Calculated properties

TM run on Co7Pd (space group P-6m2), (10-10)-plane biaxial strain: +1% finished: N(E) within ~0.2 eV of E_F = 0.852 states/eV per atom, spin polarization near E_F = -65.84 %, maximum local spin moment = 1.738 Bohr magnetons
DFT-PBEsol run on Li7Cu (space group Fmmm), on the lattice of Au7Cu finished: N(E) within ~0.2 eV of E_F = 0.437 states/eV per atom